First-principles data

1. Sr3CoO6 in C2/m: DFT (PBEsol) lowest zone-center optical phonon frequency (negative if imaginary) 61.40 1/cm
2. Sn2CN4 in Aea2, orthorhombic: DFT (PBEsol) total (electronic + ionic) dielectric constant 11
3. ordered Hg0.8Zn0.2S0.6Se0.4 in R3m, rhombohedral: Stillinger-Weber (force field) atomic volume 25 Å³/atom
4. ZrSHCl in R3m, rhombohedral: r²SCAN+D3(BJ) lattice parameter a 3.497 Å, c-axis lattice parameter 19.17 Å, volumetric mass density 3.920 g/cm^3, average nearest-neighbor distance 2.311 Å, average distance from S to its 6 nearest neighbors 2.600 Å